{"compound": "MgBa3Ge2O8", "space_group": "P-3m1, trigonal", "method": "r²SCAN", "bulk over shear modulus": 1.81, "longitudinal sound speed [km/s]": 5.41, "transverse sound speed [km/s]": 3.05, "mean sound speed [km/s]": 3.39, "Debye temperature [K]": 410, "minimum lattice thermal conductivity [W/(m K)]": 1.1}
{"compound": "LaCu3Te3", "space_group": "R-3", "method": "r2SCAN with spin–orbit coupling", "valence split off energy [eV]": 0.46, "valence spin splitting [meV]": 0.00, "valence spin splitting coefficient α [eV Å]": 0.00, "conduction spin splitting [meV]": 0.00, "conduction spin splitting coefficient α [eV Å]": 0.00}
{"compound": "pyrochlore lead pyroantimonate", "method": "r²SCAN", "net moment [μB per atom]": 0.02}
{"compound": "CuAuBi", "space_group": "P-3m1", "method": "r2SCAN+rVV10", "permittivity at 633 nm (ε1)": -20, "permittivity at 633 nm (ε2)": 22}
{"compound": "CrV", "space_group": "Imma, orthorhombic", "method": "r²SCAN", "mean interband ε2 from 800 to 2500 nm": 33}
{"compound": "GaCu2Ti2", "space_group": "P4/mbm, tetragonal", "method": "r²SCAN", "bulk modulus [GPa]": 137}
{"compound": "YCsTe3O8", "space_group": "R-3, rhombohedral", "method": "r²SCAN", "density [g/cm³]": 5.37}
{"compound": "SnGaAu4", "space_group": "Cmc21, orthorhombic", "method": "r²SCAN", "width of hyperbolic range [eV]": 0.00, "mean interband ε2 from 800 to 2500 nm": 73}
{"compound": "CsCu2I2Br", "space_group": "P21/m", "method": "r2SCAN+rVV10", "volume [Å³ per atom]": 32.1}
{"compound": "InCuSeS", "space_group": "R3m, rhombohedral", "method": "r²SCAN", "energy of formation [eV per atom]": -0.52}
{"compound": "CuRh2Sc3", "space_group": "P4/mmm, tetragonal", "method": "r²SCAN", "mean Bader charge (Sc) [e]": 1.55, "mean Bader charge (Rh) [e]": -1.67, "mean Bader charge (Cu) [e]": -1.32}
{"compound": "OsLaN3", "space_group": "P21/c, monoclinic", "method": "r²SCAN", "mean Bader basin volume (La) [Å³]": 19.6, "mean Bader basin volume (Os) [Å³]": 16.1, "mean Bader basin volume (N) [Å³]": 16.0}
{"compound": "C11H12N4", "space_group": "P-1, triclinic", "method": "HSE06", "theoretical band gap [eV]": 2.97}
{"compound": "AlV2Nb", "space_group": "Fm-3m, cubic", "method": "r²SCAN", "mean electron mass [electron masses]": 0.50}
{"compound": "CuS2O5", "space_group": "C2/c, monoclinic", "method": "r2SCAN+rVV10", "bulk modulus [GPa]": 23}
{"compound": "CaBi2Cu2O4Te2", "space_group": "I4/mmm", "method": "r2SCAN+rVV10", "plasma frequency [eV]": 2.83, "rms Fermi velocity [×10⁵ m/s]": 4.50, "resistivity times mean free path [×10⁻¹⁶ Ω m²]": 30.5, "lowest plasma frequency [eV]": 1.15, "highest plasma frequency [eV]": 3.37, "resistivity times mean free path along best axis [×10⁻¹⁶ Ω m²]": 22.4}
{"compound": "Sr3TaN3", "space_group": "P63/m", "method": "r²SCAN", "mean Bader basin volume (Sr) [Å³]": 20.0, "mean Bader basin volume (Ta) [Å³]": 22.6, "mean Bader basin volume (N) [Å³]": 21.8}
{"compound": "GdTbAg2Te4", "space_group": "Cmm2", "method": "r2SCAN+rVV10", "nearest neighbours (Ag–Te) [Å]": 2.89, "nearest neighbours (Tb–Te) [Å]": 3.01, "nearest neighbours (Gd–Te) [Å]": 3.03}
{"compound": "TiRbCsSe2S", "space_group": "C2/m, monoclinic", "method": "r2SCAN+rVV10", "mean Bader charge (Cs) [e]": 0.81, "mean Bader charge (Rb) [e]": 0.82, "mean Bader charge (Ti) [e]": 1.71, "mean Bader charge (Se) [e]": -1.09, "mean Bader charge (S) [e]": -1.15}
{"compound": "In5Pt2Zr4", "space_group": "P2/m, monoclinic", "method": "r²SCAN", "states at the Fermi level per eV per atom of its element (Zr 4d)": 0.80, "states at the Fermi level per eV per atom of its element (Pt 5d)": 0.24, "states at the Fermi level per eV per atom of its element (In 5s)": 0.038, "states at the Fermi level per eV per atom of its element (In 5p)": 0.19}
{"compound": "Cu3AsSe2S2", "space_group": "Fmm2, orthorhombic", "method": "r²SCAN", "states at the Fermi level [per eV per atom]": 0.15}
{"compound": "RhLaSbO", "space_group": "P4/nmm, tetragonal", "method": "r²SCAN", "absorption of a small sphere in water (400 to 700 nm) [μm²/μm³]": 13, "absorption of a small sphere in water (700 to 1350 nm) [μm²/μm³]": 7.0}
{"compound": "ordered Sr0.5Ca1.5Au", "space_group": "Pmc21, orthorhombic", "method": "r²SCAN", "absorption of a small sphere in water (400 to 700 nm) [μm²/μm³]": 52, "absorption of a small sphere in water (700 to 1350 nm) [μm²/μm³]": 6.2}
{"compound": "NiBa2TeO6", "space_group": "Fm-3m, cubic", "method": "r2SCAN+U", "electron density of states mass [m_e]": 0.30, "effective density of conduction states at 300 K [per cm³]": 4.1e+18, "distance to the next conduction band of its spin [eV]": 0.84, "hole mass [m_e]": 2.3, "hole density of states mass [m_e]": 6.6, "effective density of valence states at 300 K [per cm³]": 4.3e+20}
{"compound": "Ca2MgRh2Sn3", "space_group": "Cm", "method": "r²SCAN", "elastic constant (C11) [GPa]": 96.5, "elastic constant (C12) [GPa]": 40.5, "elastic constant (C13) [GPa]": 45.8, "elastic constant (C22) [GPa]": 132, "elastic constant (C23) [GPa]": 68.6, "elastic constant (C33) [GPa]": 104}
{"compound": "Ga2Co2YB", "space_group": "P4/mmm, tetragonal", "method": "r²SCAN", "net moment [μB per atom]": 0.28}
{"compound": "TaSeS", "space_group": "P3m1, trigonal", "method": "r2SCAN+rVV10", "wavelength (dip in reflectance) [nm]": 400, "reflectance (dip in reflectance) [%]": 21}
{"compound": "Cr2BiCsO8", "space_group": "C2/m, monoclinic", "method": "r2SCAN shifted to the HSE06 gap", "refractive index at 589 nm (at 44° from a)": 2.10, "refractive index at 589 nm (at 37° from c)": 2.14, "refractive index at 589 nm (along b)": 2.23}
{"compound": "Sn3Pt2MgBa2", "space_group": "Cm, monoclinic", "method": "r²SCAN", "shear modulus [GPa]": 27.0, "Young's modulus [GPa]": 69.4, "Poisson ratio": 0.29, "density [g/cm³]": 8.00, "hydrostatic bulk modulus [GPa]": 51.6, "universal anisotropy index": 0.74}
{"compound": "Ti2Pd9Cu", "space_group": "P4/mmm", "method": "r²SCAN", "plasma frequency [eV]": 3.69, "rms Fermi velocity [×10⁵ m/s]": 3.67, "resistivity times mean free path [×10⁻¹⁶ Ω m²]": 15.2, "lowest plasma frequency [eV]": 2.38, "highest plasma frequency [eV]": 4.20, "resistivity times mean free path along best axis [×10⁻¹⁶ Ω m²]": 12.5}
{"compound": "Co2Fe3Ti4", "space_group": "P-3m1, trigonal", "method": "r²SCAN", "states at the Fermi level [per eV per atom]": 0.41}
{"compound": "TaPtBaO6", "space_group": "P312, trigonal", "method": "r²SCAN", "bulk modulus [GPa]": 94}